Q: What does r2SCAN meta-GGA give for a Zn atom (bonded to 5 O; 2.93 Å from the defect) at an O vacancy holding one H (charge -1; as H on metal; the missing O was bonded to 2 In and 1 Zn; nearest metals In at 2.0 Å, In at 2.1 Å, Zn at 2.4 Å, Ga at 2.8 Å and Ga at 2.9 Å) in amorphous InGaZnO4 (a-InGaZnO4) (remark: not checked against measurements; a learned potential made the glass; metals trap two of the electrons, and in HSE06 such forms are almost never as stable as charge +1; without the cell's charged background, about 0.2 eV higher per unit of positive charge; with the core hole its sign may differ)?
A: The initial-state zinc 1s core-electron binding energy minus its mean value in the film without defects is -0.26 eV and the initial-state Zn 1s core-level binding energy shift relative to the same atom in the defect-free structure is -0.02 eV.

Task: estimate the r2SCAN meta-GGA result for a Zn atom (bonded to 4 O; 2.44 Å from the defect) at an O vacancy (charge +2; the missing O was bonded to 1 In and 3 Zn; nearest metals In at 2.0 Å, Zn at 2.4 Å, Zn at 2.4 Å, Zn at 2.5 Å and Zn at 3.1 Å) in amorphous indium gallium zinc oxide with an atomic ratio of In:Ga:Zn = 1:1:4 (remark: not checked against measurements; a learned potential made the glass; without the cell's charged background, about 0.2 eV higher per unit of positive charge; with the core hole its sign may differ).
Answer: initial-state zinc 1s core-electron binding energy minus its mean value in the film without defects 0.17 eV and initial-state Zn 1s core-level binding energy shift relative to the same atom in the defect-free structure 0.38 eV

Task: estimate the r2SCAN meta-GGA result for a Zn atom (bonded to 4 O; 3.75 Å from the defect) at interstitial H (charge -1; as a hydroxyl; nearest metals Zn at 2.4 Å, Zn at 2.7 Å, In at 2.7 Å, In at 2.7 Å and In at 2.8 Å) in amorphous In-Ga-Zn oxide (In:Ga:Zn = 1:3:6) (remark: not checked against measurements; a learned potential made the glass; metals trap two of the electrons, and in HSE06 such forms are almost never as stable as charge +1; includes a lasting rearrangement of the glass; without the cell's charged background, about 0.2 eV higher per unit of positive charge; with the core hole its sign may differ).
Answer: initial-state zinc 1s core-electron binding energy minus its mean value in the film without defects -0.30 eV and initial-state Zn 1s core-level binding energy shift relative to the same atom in the defect-free structure 0.01 eV